DFT results

## RhYSi (P4/nmm)
DFT (r2SCAN) results
shortest Rh–Si distance: 2.44 Å
shortest Y–Si distance: 3.00 Å

## Sn₂ZnCuBa₂ (P-6m2)
DFT (r2SCAN) results
shortest Cu–Sn distance: 2.66 Å
shortest Zn–Sn distance: 2.66 Å
shortest Ba–Cu distance: 3.62 Å

## Ga₆Mg₅ (Cmmm)
DFT (r2SCAN) results
Ga–Ga nearest-neighbor distance: 2.40 Å
shortest Mg–Ga distance: 2.71 Å

## PaHoSe₄ (C2/m)
r²SCAN+rVV10 results
shortest Pa–Se distance: 2.73 Å
shortest Ho–Se distance: 2.84 Å

## Pb₂BaCs₂Se₄ (C2/m)
r²SCAN+rVV10 results
shortest Pb–Se distance: 2.72 Å
shortest Ba–Se distance: 3.24 Å
shortest Cs–Se distance: 3.63 Å

## MnMg₂SrN₄ (Pmn2₁)
DFT (r2SCAN) results
shortest Mn–N distance: 1.72 Å
shortest Mg–N distance: 2.07 Å
shortest Sr–N distance: 2.49 Å

## Li4Pr3Ge4 (Immm)
DFT (r2SCAN) results
Ge–Ge nearest-neighbor distance: 2.52 Å
Li–Li nearest-neighbor distance: 2.61 Å
shortest Li–Ge distance: 2.66 Å
shortest Pr–Ge distance: 3.12 Å
shortest Li–Pr distance: 3.14 Å

## Cs2P3 (Fmmm)
r²SCAN+rVV10 results
P–P nearest-neighbor distance: 2.15 Å
shortest Cs–P distance: 3.58 Å

## Al₃Ta₄Zr₂C₃ (C2/c)
DFT (r2SCAN) results
shortest Ta–C distance: 2.14 Å
shortest Zr–C distance: 2.35 Å
Al–Al nearest-neighbor distance: 2.76 Å

## NbPd7Pt4 (P-1)
DFT (r2SCAN) results
shortest Nb–Pt distance: 2.72 Å
Pt–Pt nearest-neighbor distance: 2.73 Å
shortest Pd–Pt distance: 2.74 Å
Pd–Pd nearest-neighbor distance: 2.75 Å

## InCu₂Sc (P6₃/mmc)
DFT (r2SCAN) results
Cu–Cu nearest-neighbor distance: 2.50 Å
shortest Cu–In distance: 2.65 Å
shortest Sc–Cu distance: 2.76 Å

## Zn₂Ir₂CoFeNb₂ (P-4m2)
DFT (r2SCAN) results
shortest Co–Zn distance: 2.64 Å
shortest Ir–Zn distance: 2.64 Å
shortest Nb–Fe distance: 2.64 Å
shortest Nb–Ir distance: 2.64 Å